Simulation summary

At the PET-OMAD-S (machine-learned potential) level, MgAl$_{2}$O$_{4}$ [Cmcm, orthorhombic] shows a total energy with respect to the Fd$\bar{3}$m structure of 81.56 meV atom⁻¹.

At the hybrid DFT (HSE06) level, Ti$_{2}$C [P$\bar{3}$m1, trigonal] (remark: doubtful: it includes the strain energy of another functional's geometry) shows a total energy with respect to the Fd$\bar{3}$m structure of 51.14 meV atom⁻¹.